Simulation summary

LiNbO3-type lithium tantalate, point defect Ga_Ta / HSE06 / displacement of Ga from the lattice site in charge state +3 0.95 Å / nearest-neighbour Ga–O distance, charge state +2 1.80 Å / displacement of Ga from the lattice site in charge state +2 0.67 Å